Formula; System; Theory; Remark; XPS binding-energy shift of Si 2p from the same atom's defect-free value [eV]; Initial-state component of the Si 2p CLS vs. the same atom in the defect-free cell [eV]; Final-state term of ΔEB(Si 2p) relative to the same atom in the defect-free model [eV]
Si(001)–SiO₂ interface model 2; "Si atom (bonded to 1 O at 1.65 Å and 3 Si at 2.33 to 2.50 Å; 2.5 Å from the defect's centre; 2.4 Å into the Si from the interface) at interstitial H (charge -1; at the interface) in a stack"; PBEsol ΔSCF on HSE06 geometries; "atoms' shifts narrowly missed their lab check; one small model of the interface; the frozen core made Si's shifts 12% too large in test molecules"; -0.96; -0.87; -0.09